G0W0 from r²SCAN (with r²SCAN's spin-orbit coupling added) gives chalcopyrite AgGaSe2 a calculated least direct gap by G0W0 with spin-orbit coupling of 1.46 eV and a calculated excess of the least direct gap over the band gap by G0W0 with spin-orbit coupling of 0.00 eV.

G0W0 from r²SCAN gives β-N4Si3 [P63/m, No. 176] a calculated least direct gap by G0W0 with spin-orbit coupling of 7.00 eV and a calculated excess of the least direct gap over the band gap by G0W0 with spin-orbit coupling of 0.24 eV.

G0W0 from r²SCAN (with r²SCAN's spin-orbit coupling added) gives the bismuth indium selenide Bi2In2Se5 [P3m1, No. 156] a calculated least direct gap by G0W0 with spin-orbit coupling of 0.43 eV and a calculated excess of the least direct gap over the band gap by G0W0 with spin-orbit coupling of 0.00 eV.

G0W0 from r²SCAN (with r²SCAN's spin-orbit coupling added) predicts that stibnite S3Sb2 has a calculated least direct gap by G0W0 with spin-orbit coupling of 1.92 eV and a calculated excess of the least direct gap over the band gap by G0W0 with spin-orbit coupling of 0.07 eV.

G0W0 from r²SCAN (with r²SCAN's spin-orbit coupling added) predicts that Y3AlO6 [R-3] has a calculated least direct gap by G0W0 with spin-orbit coupling of 7.29 eV and a calculated excess of the least direct gap over the band gap by G0W0 with spin-orbit coupling of 0.24 eV.

G0W0 from r²SCAN (with r²SCAN's spin-orbit coupling added) gives wurtzite-derived Mg2N3Sb a calculated least direct gap by G0W0 with spin-orbit coupling of 3.09 eV and a calculated excess of the least direct gap over the band gap by G0W0 with spin-orbit coupling of 0.00 eV.

G0W0 from r²SCAN (with r²SCAN's spin-orbit coupling added) gives Ga2MgN4Si [Pmn21, No. 31] a calculated least direct gap by G0W0 with spin-orbit coupling of 5.06 eV and a calculated excess of the least direct gap over the band gap by G0W0 with spin-orbit coupling of 0.08 eV.

G0W0 from r²SCAN (with r²SCAN's spin-orbit coupling added) predicts that intermetallic KCaBi [P4/nmm, No. 129] has a calculated least direct gap by G0W0 with spin-orbit coupling of 1.52 eV and a calculated excess of the least direct gap over the band gap by G0W0 with spin-orbit coupling of 0.00 eV.

G0W0 from r²SCAN (with r²SCAN's spin-orbit coupling added) predicts that HfSnO4 [P2/c] has a calculated least direct gap by G0W0 with spin-orbit coupling of 5.79 eV and a calculated excess of the least direct gap over the band gap by G0W0 with spin-orbit coupling of 0.07 eV.

G0W0 from r²SCAN (with r²SCAN's spin-orbit coupling added) predicts that the indium gallium nitride In3GaN4 [Cm, No. 8] has a calculated least direct gap by G0W0 with spin-orbit coupling of 0.88 eV and a calculated excess of the least direct gap over the band gap by G0W0 with spin-orbit coupling of 0.00 eV.

G0W0 from r²SCAN (with r²SCAN's spin-orbit coupling added) gives the indium aluminum antimonide InAlSb2 [R3m, No. 160] a calculated least direct gap by G0W0 with spin-orbit coupling of 0.97 eV and a calculated excess of the least direct gap over the band gap by G0W0 with spin-orbit coupling of 0.00 eV.

G0W0 from r²SCAN (with r²SCAN's spin-orbit coupling added) predicts that the cesium telluride Cs5Te3 [I4/m, No. 87] has a calculated least direct gap by G0W0 with spin-orbit coupling of 2.23 eV and a calculated excess of the least direct gap over the band gap by G0W0 with spin-orbit coupling of 0.05 eV.

G0W0 from r²SCAN (with r²SCAN's spin-orbit coupling added) predicts that chalcopyrite As2CdSi has a calculated least direct gap by G0W0 with spin-orbit coupling of 1.45 eV and a calculated excess of the least direct gap over the band gap by G0W0 with spin-orbit coupling of 0.00 eV.

G0W0 from r²SCAN (with r²SCAN's spin-orbit coupling added) predicts that ZnAl2GeN4 [Pmn21] has a calculated least direct gap by G0W0 with spin-orbit coupling of 4.90 eV and a calculated excess of the least direct gap over the band gap by G0W0 with spin-orbit coupling of 0.00 eV.

G0W0 from r²SCAN gives β-Al2Ca3N4 a calculated least direct gap by G0W0 with spin-orbit coupling of 4.43 eV and a calculated excess of the least direct gap over the band gap by G0W0 with spin-orbit coupling of 0.00 eV.

G0W0 from r²SCAN (with r²SCAN's spin-orbit coupling added) predicts that Al2AsP [I-42d] has a calculated least direct gap by G0W0 with spin-orbit coupling of 2.46 eV and a calculated excess of the least direct gap over the band gap by G0W0 with spin-orbit coupling of 0.00 eV.

G0W0 from r²SCAN (with r²SCAN's spin-orbit coupling added) predicts that As4BeSi2Zn [I-4, No. 82] has a calculated least direct gap by G0W0 with spin-orbit coupling of 1.90 eV and a calculated excess of the least direct gap over the band gap by G0W0 with spin-orbit coupling of 0.02 eV.

G0W0 from r²SCAN (with r²SCAN's spin-orbit coupling added) predicts that AlSiTe [R-3m, No. 166] has a calculated least direct gap by G0W0 with spin-orbit coupling of 2.18 eV and a calculated excess of the least direct gap over the band gap by G0W0 with spin-orbit coupling of 0.39 eV.

G0W0 from r²SCAN (with r²SCAN's spin-orbit coupling added) gives MgCd4Se5 [I-4] a calculated least direct gap by G0W0 with spin-orbit coupling of 2.13 eV and a calculated excess of the least direct gap over the band gap by G0W0 with spin-orbit coupling of 0.00 eV.

G0W0 from r²SCAN (with r²SCAN's spin-orbit coupling added) gives SSe3Zn4 [P-43m, No. 215] a calculated least direct gap by G0W0 with spin-orbit coupling of 2.85 eV and a calculated excess of the least direct gap over the band gap by G0W0 with spin-orbit coupling of 0.00 eV.

G0W0 from r²SCAN (with r²SCAN's spin-orbit coupling added) gives the zinc arsenide ZnAs2 [P21/c, No. 14] a calculated least direct gap by G0W0 with spin-orbit coupling of 0.99 eV and a calculated excess of the least direct gap over the band gap by G0W0 with spin-orbit coupling of 0.00 eV.

G0W0 from r²SCAN (with r²SCAN's spin-orbit coupling added) predicts that the zirconium molybdenum nitride Zr3MoN6 [Cmc21, No. 36] has a calculated least direct gap by G0W0 with spin-orbit coupling of 2.68 eV and a calculated excess of the least direct gap over the band gap by G0W0 with spin-orbit coupling of 0.27 eV.

G0W0 from r²SCAN (with r²SCAN's spin-orbit coupling added) gives AlGeO3 [P-31m, No. 162] a calculated least direct gap by G0W0 with spin-orbit coupling of 6.18 eV and a calculated excess of the least direct gap over the band gap by G0W0 with spin-orbit coupling of 0.00 eV.

G0W0 from r²SCAN (with r²SCAN's spin-orbit coupling added) gives the calcium bismuth tantalum oxide CaBi2Ta2O9 [I4/mmm, No. 139] a calculated least direct gap by G0W0 with spin-orbit coupling of 3.68 eV and a calculated excess of the least direct gap over the band gap by G0W0 with spin-orbit coupling of 0.53 eV.